Computed values

Within LDA, Ta2NiPd3Au2 [C222] is found to have a near-Fermi-level density of states (DOS, window half-width ≈ 0.4 eV) of 0.623 states/eV per atom.

Within LDA, As substituting for Mo in 3R-MoS2 [R3m] (1 in 16) (remark: doubtful: it includes the strain energy of another functional's geometry) is found to have a ΔE_sub of 5.45 eV.

Lu8CNO6 [Fm-3m] was studied in HSE06, where its near-Fermi-level density of states (DOS, window half-width ≈ 0.4 eV) equals 0.225 states/eV per atom, its VRH shear modulus G equals 116.5 GPa, its Young's modulus (Voigt–Reuss–Hill average) equals 282.6 GPa, its largest normal-mode wavenumber at the simulation cell's Brillouin-zone center equals 547.5 1/cm, its formation energy referenced to the Pm-3m phases of Lu4NO3 and Lu4CO3 equals -4.231 meV per atom and its VRH Poisson's ratio equals 0.213.

Within LDA, a Co(Se)^× center in CoSeBr [Pmmn] (24-atom host supercell) is found to have a near-Fermi-level density of states (DOS, window half-width ≈ 0.4 eV) of 0.762 states/eV per atom, a spin polarization P close to the Fermi level of -11.19 %, a net μ_spin per cell of 2.69 Bohr magnetons and a maximum local spin moment of 1.625 Bohr magnetons.